Computed values

## ordered Cd₀.₆Hg₀.₄S in Imm2, #44, (001) biaxial strain, ε = +0.75%
PBEsol results
strain energy: 0.334 meV per atom
mean biaxial stress (tension positive): 0.335 GPa

## Cs₂CuBrCl₆ in I4/mmm, #139, shear strain of +4.5% between the [001] and [100] directions
PET-OMAD-S (machine-learned potential) results
strain energy: 0.567 meV per atom
shear component of the stress tensor: 0.129 GPa